DFT results

Crystal & Space group & Functional & Result \\
\hline
Bi$_{2}$LaPd$_{7}$ & I4/mmm & DFT (r2SCAN) & resistivity × MFP, worst axis 29.6 ×10⁻¹⁶ Ω m² \\
RhZnZr$_{2}$ & Amm2 & DFT (r2SCAN) & resistivity × MFP, worst axis 48.2 ×10⁻¹⁶ Ω m² \\
Bi2MgCoO6 & P21/c & r2SCAN+U & resistivity × MFP, worst axis 62.4 ×10⁻¹⁶ Ω m²; transport spin polarisation -39 % \\
CuNiSb$_{2}$ & P$\bar{3}$m1 & DFT (r2SCAN) & resistivity × MFP, worst axis 15.8 ×10⁻¹⁶ Ω m² \\
Li$_{3}$Pa$_{3}$Se$_{8}$V & R$\bar{3}$m & DFT (r2SCAN) & resistivity × MFP, worst axis 121 ×10⁻¹⁶ Ω m²; transport spin polarisation 100 % \\
Hf$_{3}$Pt$_{4}$ & R$\bar{3}$ & DFT (r2SCAN) & resistivity × MFP, worst axis 27.2 ×10⁻¹⁶ Ω m² \\
AuBa$_{6}$Zn$_{5}$ & Cmmm & DFT (r2SCAN) & resistivity × MFP, worst axis 19.8 ×10⁻¹⁶ Ω m² \\
La$_{5}$S$_{4}$Sb & Immm & r2SCAN+rVV10 & resistivity × MFP, worst axis 24.7 ×10⁻¹⁶ Ω m² \\
Cu$_{2}$I$_{6}$Np & C2/m & r2SCAN+U+rVV10 & resistivity × MFP, worst axis 583 ×10⁻¹⁶ Ω m²; transport spin polarisation 87 % \\
PdTe$_{5}$ & P2/m & r2SCAN+rVV10 & resistivity × MFP, worst axis 71.4 ×10⁻¹⁶ Ω m² \\
AgIr$_{2}$Zn$_{9}$ & P4/mmm & DFT (r2SCAN) & resistivity × MFP, worst axis 22.1 ×10⁻¹⁶ Ω m² \\
B$_{4}$La$_{2}$PtRh$_{4}$ & Fmmm & DFT (r2SCAN) & resistivity × MFP, worst axis 27.5 ×10⁻¹⁶ Ω m² \\
CCuHf$_{3}$ & Cmcm & DFT (r2SCAN) & resistivity × MFP, worst axis 31.7 ×10⁻¹⁶ Ω m² \\
Ru$_{3}$Sc$_{2}$Sn & P$\bar{3}$m1 & DFT (r2SCAN) & resistivity × MFP, worst axis 12.3 ×10⁻¹⁶ Ω m² \\
Al$_{5}$BaCuNi & Imm2 & DFT (r2SCAN) & resistivity × MFP, worst axis 21.5 ×10⁻¹⁶ Ω m² \\
In$_{12}$Mg$_{5}$Sn$_{2}$ & C2/m & DFT (r2SCAN) & resistivity × MFP, worst axis 16.1 ×10⁻¹⁶ Ω m² \\
CuNi$_{3}$Pt$_{2}$ & C2/m & DFT (r2SCAN) & resistivity × MFP, worst axis 13.5 ×10⁻¹⁶ Ω m²; transport spin polarisation 62 % \\
Ca$_{4}$Ga$_{3}$Zn & Pmm2 & DFT (r2SCAN) & resistivity × MFP, worst axis 71.0 ×10⁻¹⁶ Ω m² \\
MgPt$_{14}$Ti & P4/mmm & DFT (r2SCAN) & resistivity × MFP, worst axis 10.2 ×10⁻¹⁶ Ω m² \\
BaP$_{2}$Pd & Cmcm & DFT (r2SCAN) & resistivity × MFP, worst axis 61.3 ×10⁻¹⁶ Ω m² \\
Pd$_{12}$PtSb$_{3}$ & P4/mmm & DFT (r2SCAN) & resistivity × MFP, worst axis 45.4 ×10⁻¹⁶ Ω m² \\
CoMo$_{2}$P$_{4}$V & P$\bar{3}$m1 & DFT (r2SCAN) & resistivity × MFP, worst axis 22.0 ×10⁻¹⁶ Ω m² \\
Nb$_{3}$S$_{6}$Sn & P6$_{3}$/mcm & DFT (r2SCAN) & resistivity × MFP, worst axis 724 ×10⁻¹⁶ Ω m² \\
SrAg8In3 & R3m & DFT (r2SCAN) & resistivity × MFP, worst axis 18.4 ×10⁻¹⁶ Ω m² \\